Crystal, Symmetry, System, Theory, Result
hexagonal ScTaN2, P6_3/mmc, -, DFT (r2SCAN), width of the hyperbolic range of photon energy 0.00 eV; chroma C* 5; lightness L* 76; redness a* 1; yellowness b* -5; share of sunlight that a flat surface absorbs 54 %
In4S3, Pnnm, "temperature: 600, bands: hse06, carriers: electrons, doping: 19", "AMSET without the carriers' screening of phonons (r2SCAN's bands fitted to HSE06's, with spin-orbit coupling)", mobility of electrons at 600 K by AMSET 49 cm²/(V s); mobility of electrons at 600 K by AMSET along the second-best axis 48 cm²/(V s); share of polar phonons in the pure crystal's scattering of electrons at 600 K 98 %; rate at which polar phonons scatter electrons in the pure crystal at 600 K 140.5 per ps; mobility with 10¹⁹ electrons per cm³ at 600 K by AMSET 47 cm²/(V s); conductivity with 10¹⁹ electrons per cm³ at 600 K by AMSET 76 S/cm